Q: What does PBEsol on r2SCAN geometries give for C on O's site (1.5 Å outside the electrode's outer plane; nearest its centre are C at 0.0 Å, W at 2.0 Å and W at 2.1 Å) in a stack of monoclinic HfO2(010) between W(110) electrodes with 5.6 more O per nm² (remark: atoms' shifts narrowly missed their lab check; one small model of the interface)?
A: The change in initial-state W 4f binding energy caused by the defect at one atom 2.0 Å from its centre is -0.28 eV, the change in initial-state W 4f binding energy caused by the defect at one atom 2.1 Å from its centre is -0.01 eV, the change in initial-state Hf 4f binding energy caused by the defect at one atom 2.2 Å from its centre is -0.29 eV, the change in initial-state Hf 4f binding energy caused by the defect at one atom 2.4 Å from its centre is -0.08 eV, the change in initial-state W 4f binding energy caused by the defect at one atom 2.5 Å from its centre is 0.29 eV and the change in initial-state O 1s binding energy caused by the defect at one atom 2.8 Å from its centre is -0.04 eV.